formula; symmetry; functional; surface energy γ [J/m^2]
(011̄2) Hf₂Zr₅B₄N₄ surface; R3m; r2SCAN; 2.54